According to r²SCAN+rVV10, a free-standing (100) slab of monoclinic (P21/c) HfO2 with 6 cation layers (lattice relaxed parallel to the surface, original as-cut areas, both faces bare) (remark: not checked against measurements) has a lower principal in-plane strain from the bulk's lattice (positive if tensile) of -0.44 %, a higher principal in-plane strain from the bulk's lattice (positive if tensile) of 0.33 % and an energy gained by relaxing the in-plane lattice of 0.6 meV per cation.
According to TASK on r²SCAN geometries, B-doped SiGe (F-43m, 3.7×10²⁰ cm⁻³, 1.56% of Ge sites substituted) (ordered alloy, periodic dopants in charge state q = 0, undoped lattice parameters from r2SCAN, w/o SOC) (remark: the same calculation in HSE06 missed its lab check) has a theoretical bandgap shift upon doping, measured between the host-like band edges of -0.015 eV.
At the ωB97M-V/SMD//B3LYP-D4 with 12 explicit outer waters level, the 1e⁻/1H⁺ reduction of [MoO(OH)2(H2O)3]⁺(aq) to [Mo(OH)3(H2O)3]⁺(aq) (remark: the method's mean absolute error on like measurements is 0.19 V) shows an E° vs SHE of 0.00 V.
At the DD-PBE0 on HSE06 geometries level, Ti on Si's site next to a vacancy of N in β-Si3N4 [P63/m] (charge -3, spin 1, on the N site with 3 Si at a mean 1.74 Å, about Cs symmetry, nucleus: Si with 3 N at 1.79 to 1.84 Å and 1 Ti at 2.48 Å, 2.48 Å from the atom with the most spin, mean of 2 alike) (remark: the ground state is unsure) shows a site spin magnetisation (Voronoi-cell integration) of 0.107 electrons.
At the r²SCAN on r²SCAN+rVV10 geometries level, an N atom (bonded to 2 H and N) of intact adsorbed N2H4 on bare Si(100), with buckled dimers (p(2×2)) (coverage 0.85 per nm²) (remark: at best metastable, as a reacted form is lower; less sure, as electrons probably drifted into a level that the hole pulls down) shows a Q_Bader of N (final state, incl. core-hole charge) of -0.87 e and an adsorbate Bader electron gain in the core-hole state (overstates charge transfer) of 0.36.
According to PBEsol on r²SCAN+rVV10 geometries, a rutile cell of 8 TiO2 formula units in which 1 Al and 1 Ta occupy Ti sites (lowest-energy config. found, (110) film strained to match IrO2, s.g. Cm, ideal rutile axes a ≤ b) (remark: this method missed its lab check; for one orientation of the dopants) has a high-frequency dielectric constant along a of 6.64, a relative permittivity at optical frequencies for E ∥ b of 6.64 and an ε_∞ along c of 7.20.
According to PBEsol, Pca2₁ HfO2 with 3.12% Ca on cation sites, compensated by vacancies on 1.56% of O sites (uniform cation-plane-crossing switching path through Pbcm (oxygen crosses), (001) film, ε_biax = +2%, one quasirandom Hf31CaO63 cell) (remark: not checked against measurements) has a ferroelectric switching energy barrier of 168.1 meV per formula unit, a reaction energy of polarization switching, E_final − E_initial, without dopant rearrangement of -0.1 meV per formula unit and a switched charge density along c divided by two (P_s) of 68.7 μC cm⁻².
According to PBEsol on r²SCAN geometries, manganese diffusion by exchange with a vacancy in cubic tantalum carbide [No. 225] (substitutional on the C site, paired with V_C) (remark: not checked against measurements; activation energies built on it missed their lab check) has a migration barrier in all three dimensions of 2.06 eV and a peak energy of the highest impurity–vacancy exchange step, measured from the most strongly bound impurity–vacancy pair of 1.01 eV.
According to r²SCAN ΔSCF on r²SCAN+rVV10 geometries, a Si atom (in C3H9Si; bonded to 3 C, and to Si of the surface) of reacted SiHMe3 (split into C3H9Si (on Si and Ti) and H (on Si and Ti)) on bare (001) surface of C54-TiSi2 (adsorbate coverage of 0.64 per nm²) (remark: its lab check passed, but had no case like this; the thin slab distorts; the surface is metastable, as it has a lower form; other products may be lower) has a Si 2p3/2 core-electron binding energy (CEBE) from E_F on a scale anchored to one measured line of 100.17 eV, a Si 2p3/2 binding energy shift relative to the substrate peak of 1.20 eV, an initial-state component of the Si 2p3/2 binding energy shift with respect to the substrate line of 0.31 eV and a ΔBE_final(Si 2p3/2) vs. substrate peak of 0.89 eV.
According to r2SCAN, Mo on Al's site in Al7BN8 [Cm] (an ordered alloy, on the 4b site with 4 N neighbours at a mean 1.90 Å) (remark: the spin is unsure) has a Mo local moment for q = -2 (PAW sphere) of 2.20 μB.
According to RPBE//rev-vdW-DF2, CO2(ads) → CO(ads) + O(ads) on Rh(111) with a preadsorbed CO density of 6.0 nm⁻² (in-plane cell area 1.01 nm²) has an activation energy of the reverse reaction from the separately adsorbed products of 1.16 eV, a saddle-point energy with respect to the gaseous reactant of 1.45 eV and a ΔE_TS relative to the clean surface (gas-phase reference for both) of 0.37 eV.
According to transition-state theory on rev-vdW-DF2//r²SCAN+rVV10, the etch step *Cu + *H → CuH(g) (the Cu is an adatom, and takes H from the terrace) on Cu(100) bearing 1.0 terrace H per nm² (surface area of 1.01 nm² per cell) (remark: not checked against measurements; a higher saddle may lie on the way; the products lie above the transition state) has a log10 of the rate coefficient for barrier crossing in s⁻¹ at 25 °C of 9.2, a log10 of the rate coefficient for barrier crossing in s⁻¹ at 250 °C of 10.8 and a log10 of the rate coefficient for barrier crossing in s⁻¹ at 600 °C of 11.7.
At the PBE0-D3(BJ)//ωB97X-D3(BJ) level, gaseous VO(NH2)⁻ (quartet, anion of: amidooxovanadium) (remark: the doublet is spin-contaminated, so the true gap may differ much) shows a doublet-state electronic energy with respect to the quartet state of 0.45 eV.
According to HISS, O_i in a-Ga-Zn-O (Ga:Zn = 1:5) (at a site where it rests at charge 0 as a peroxide ion, with O bonded to Zn at 2.01 Å, Zn at 2.05 Å, Zn at 2.08 Å, and O bonded to Zn at 2.00 Å, Zn at 2.14 Å, Fermi level at the conduction band minimum, against ½O2) (remark: a learned potential made the glass; not checked against measurements, and a related check on crystals missed; one site in one model; includes a lasting rearrangement of the glass) has a formation energy at charge -2 of -2.47 eV.
At the RPBE on r²SCAN geometries level, the (001) APB in cubic trinickel silicide [No. 221] (R = 1/2[110]) (remark: the same calculation in r2SCAN missed its lab check) shows a planar fault energy of 549 mJ/m².
According to r²SCAN ΔSCF on r²SCAN+rVV10 geometries, a surface Ti atom (bonded to 5 N, and to O of the adsorbate; 0.5 Å above the adsorbate-free surface's top heavy atom; one of 3 alike) beside reacted O3 (split into 3 × O (on Ti)) on clean (100)-oriented TiN surface (adsorbate coverage of 0.86 per nm²) (remark: its lab check passed, but had no case like this; its calibration, in a metal, may not carry over; other products may be lower) has a Ti 2p3/2 core-electron binding energy (CEBE) from E_F on a scale anchored to one measured line of 454.88 eV.
At the r2SCAN level, Y6Pt13Al4 [Im-3m] (r2SCAN structure) shows an average Fermi velocity of 4.84 ×10⁵ m/s.
According to r²SCAN+rVV10, the reaction P=O + H2O → P(OH)-OH of one molecule with one P=O bond in BPSG (Si28B6P4O75 model, Si:B:P = 14:3:2) (at one 1.45 Å bond picked as typical, with the attacked P bonded to O at 1.45, O at 1.56, O at 1.57 and O at 1.61 Å, and the double bond's O to 1 P, at the transition state) (remark: the glass is a bond-switching model) has an imaginary frequency (rest of the glass fixed) of 1152 cm-1, a distance from the attacked P to the double bond's O of 1.54 Å, a r(P_attacked–O_molecule) of 1.96 Å, a distance between the O of the molecule and the transferred H of 1.24 Å and a distance from the double bond's O to the transferred H of 1.21 Å.
According to ωB97X-D3(BJ), the transition state for the gas-phase ligand-exchange reaction MoF6 + Zn(C2H5)2 → Mo(C2H5)F5 + Zn(C2H5)F (singlet reaction channel) has an absolute value of the imaginary frequency of 203 cm-1 and a sum of Hirshfeld charges on the atoms of the first reactant of -0.05 e.
At the ωB97X-D3(BJ) level, gaseous BMeBr⁺ (singlet, cation of: bromo(methyl)boron) shows a B–C interatomic distance of 1.486 Å, a B–Br interatomic distance of 1.758 Å and a Br–B–C valence angle of 180 °.
According to r2SCAN, a Zn atom (bonded to 3 O at 1.88 to 1.99 Å) in non-crystalline Ga-Zn oxide of metal composition Ga:Zn = 1:1 (no defects, quench #2) (remark: such values missed their lab check; a learned potential made the glass) has a C_Q(⁶⁷Zn) of 43.9 MHz and an electric-field-gradient (EFG) asymmetry η of 0.55.
According to transition-state theory on ωB97M-V//r²SCAN+rVV10, the reaction C6H6N* + H2O → aniline + OH* at a full inhibitor layer of aniline (bound by aniline + OH* → C6H6N* + H2O; 2.3 per nm²) on monoclinic ZrO2(-111), hydroxylated (4.5 bridging OH per nm²) (cell footprint 1.33 nm², gas pressure set to 10 Pa) (remark: r2SCAN+rVV10 missed its lab check on layers' densities and losses) has an E_a(from adsorbed state, 250 °C) in the Arrhenius rate law of 0.33 eV, a common logarithm of the forward reaction rate coefficient (per second, from the adsorbed state) at 250 °C of 9.7, a log10(k_rev/s⁻¹) at 250 °C of 8.7, an E_a for desorption of the gaseous product (Arrhenius, 250 °C) of 1.24 eV, a log10 k_des (k_des in s⁻¹) for the gaseous product at 250 °C of 6.5 and a base-10 logarithm of the reactive sticking coefficient, 250 °C of -0.7.
According to RPBE, self-diffusion of Ru along the hcp-Ru (10-12)/[1-210] symmetric tilt GB (remark: the same calculation in r2SCAN missed its lab check; may depend on the cell's width) has a minimum activation energy over directions, referenced to bulk diffusion of -1.50 eV.
At the CCSD(T)//ωB97X-D3(BJ) level, the gas-phase dissociative electron attachment e⁻ + AsH(NMe2) → As(NMe2) + H⁻ (remark: not checked against measurements; a ground state's spin is unsure) shows a thermochemical threshold at 0 K of 2.19 eV.
According to PBEsol ΔSCF on r²SCAN+rVV10 geometries, a Cl atom (in Cl4HOSi2; bonded to Si; one of 4 alike) of the adsorbed product of the step O-Si(SiCl3)Cl2* + H2O → O-Si(SiCl3)Cl(OH)* + HCl (earlier: Si2Cl6 binds at O-H and loses Cl as HCl; SiCl3 = trichlorosilyl) on amorphous SiO2 with 4.1 OH groups/nm² (adsorbate coverage of 0.69 per nm²) (remark: not checked against measurements; one small patch, and a learned potential made the glass; the surface is metastable, as it has a lower form; the product may have lower forms) has a Cl 2p3/2 core-level shift with respect to Si-bound Cl in gaseous Si2Cl6 of -0.73 eV.
At the r2SCAN level, a peroxide-type STH defect (q = +2) in a-InGaZnO4 (averaged over sites at the valence band maximum) (remark: a learned potential made the glass; not checked against measurements, and a related check on crystals missed) shows a transition level ε(0/2+) measured down from the CBM of 1.50 eV and a transition level ε(0/2+) measured from the VBM of -0.13 eV.
At the HSE06 level, substitutional boron on the magnesium site complexed with substitutional boron on the magnesium site (B(Mg)–B(Mg)) in rock-salt magnesium oxide (global-minimum configuration found for each charge state) (remark: not checked against measurements) shows a formation energy change ΔE_form of the defect in charge state 0 for a -1.5% hydrostatic change in cell volume of 43 meV, a formation energy change ΔE_form of the defect in charge state 0 for a +1.5% hydrostatic change in cell volume of -49 meV, a change in defect formation energy at -2% biaxial strain in the (001) plane, most favorable orientation, charge state 0 of 24 meV, a change in defect formation energy at +2% biaxial strain in the (001) plane, most favorable orientation, charge state 0 of -153 meV, a strain-induced shift in formation energy for the lowest-energy defect orientation, uniaxial stress along [110], -1% strain, q = 0 of -90 meV and a strain-induced shift in formation energy for the lowest-energy defect orientation, uniaxial stress along [110], +1% strain, q = 0 of -122 meV.
At the PBEsol level, the band of the symmetric N-H stretch of weakly hydrogen-bonded NH2 bonded to Ga (6 modes per cell) on (10-10) face of GaN whose topmost Ga atoms each carry one NH2 and whose topmost N atoms each carry one H (in-plane cell area of 1.0 nm²) shows a mean harmonic wavenumber weighted by IR intensity of 3267 cm-1.
According to r²SCAN+rVV10, the reaction Si-O + HCl → Si-Cl + H-O of one molecule with one Si-O bond in H-free amorphous silicon oxycarbide with 9 at.% C (Si42C10O64 model) (one site selected for low final-state energy, d(Si–O) = 1.68 Å, ∠Si–O–Si = 125°, attacked Si with 3 O and 1 C neighbors, leaving O with 2 Si) (remark: not checked against measurements; the glass is a bond-switching model) has a relative energy ΔE of the reactant complex (free gas + empty glass = 0) of -0.49 eV.
According to transition-state theory on r²SCAN+rVV10, TaCl5 adsorbed on a full inhibitor layer of (dimethylamino)trimethylsilane (bound by SiMe3(NMe2) → SiC5H14N* + ½ H2; 2.0 per nm²), less one molecule per cell, on bare (110) face of molybdenum (cell footprint 1.54 nm², gas pressure set to 10 Pa) (remark: not checked against measurements; with estimated vibrations) has a log10 of the equilibrium fractional coverage by the intact molecule at 400 °C, ignoring reactions of 0.0.
At the PBE0-D3(BJ)//ωB97X-D3(BJ) level, the dissociation of gaseous Os(OH) into Os and OH (remark: not checked against measurements; includes a large, rough spin-orbit shift) shows a dissociation energy at 0 K of 3.71 eV.
At the r²SCAN+rVV10 level, near-interface oxygen vacancy in a-HfO2/a-In2O3 (0.3 Å into the amorphous In2O3 from interface 2, total charge 0, reaction: the O vacancy + H2 → 2 H on its cations) (remark: one path at one site in one model; an end point may not be fully relaxed; not checked against measurements) shows an E_a,rev of 0.76 eV.